DFT results

## PbSn3Te3Se (Amm2)
PBEsol results
mean distance from Se to its 6 nearest neighbours: 3.049 Å

## Ba4AuGa (P4/mmm), La substituting for Ba (next to 5 Ba and 4 Ga), 1 in 16
r2SCAN+SOC results
density of states within about 0.4 eV of the Fermi level: 0.911 states/eV per atom

## Al6PAs3Sb2 (Pm), neutral Sb vacancy (site 2 of 2), 24-atom cell, from the pure elements
LAK results
remark: doubtful: it includes the strain energy of another functional's geometry
formation energy: 3.45 eV

## InAsS3, P substituting for As in a sheet, 1 in 4
HSE06 results
substitution energy: 0.21 eV